First-principles data

Formula, System, Functional, Remark, Result
C_O-H complex near the a-HfO2/a-InGaZnO4 interface, 3.1 Å into the amorphous InGaZnO4 from interface 1, HSE06 hybrid DFT, one site in one model; includes a wider rearrangement of the stack; its depth differs with its charge; not checked against measurements, "hydrogen binding energy (positive when bound, relative to the free atom) for a charge-conserving reaction at q = +2 1.12 eV; hydrogen binding energy (positive when bound, relative to the free atom) for a charge-conserving reaction at q = +1 3.84 eV; hydrogen binding energy (positive when bound, relative to the free atom) for a charge-conserving reaction at q = 0 2.75 eV"
O vacancy with added H near the interface of monoclinic HfO2(001) on amorphous SiO2, 2.5 Å into the monoclinic HfO2 from interface 1, HSE06 hybrid DFT, one site in one model; includes a wider rearrangement of the stack; not checked against measurements, "hydrogen binding energy (positive when bound, relative to the free atom) for a charge-conserving reaction at q = -1 3.07 eV; binding energy (positive if bound) relative to a free H atom (Fermi level at the CBM of monoclinic HfO2) 2.89 eV"
P replacing one Si atom near the interface of the HfO2/Si(001) stack after H addition, "0.4 Å into the Si from interface 1, the upper (001) face of Si against HfO2", HISS, one site in one model; not checked against measurements, "hydrogen binding energy (positive when bound, relative to the free atom) for a charge-conserving reaction at q = 0 3.18 eV"
Mg on Ga's site with added H near the interface of Si3N4 on the polar faces of Al0.25Ga0.75N, "3.1 Å into the Al0.25Ga0.75N from interface 1, the metal face, (0001), of Al0.25Ga0.75N against Si3N4", HISS, one site in one model; its depth differs with its charge; not checked against measurements, "binding energy (BE) relative to gas-phase atomic H (EF − E_VBM = 0 in Al0.25Ga0.75N, positive means bound) 6.02 eV; energy cost of removing the bound H as a free atom with EF at mid-gap of Al0.25Ga0.75N 3.72 eV; energy cost of removing the bound H as a free atom with EF at the conduction band edge of Al0.25Ga0.75N 1.42 eV"